{"compound": "a 6-atom Ir cluster on α-cristobalite SiO2(101) with 4.9 NH2 per nm²", "system": "lowest form found, unreacted with the surface", "method": "HSE06+D3(BJ)//r²SCAN+rVV10", "remark": "the same calculation in r2SCAN+rVV10 missed its lab check; may include a change of the surface itself; rests on an intact structure that is metastable against reacting with the surface; the surface is metastable, as it has a lower form", "energy to split into adsorbed clusters of 4 and 2 atoms [eV]": 3.13}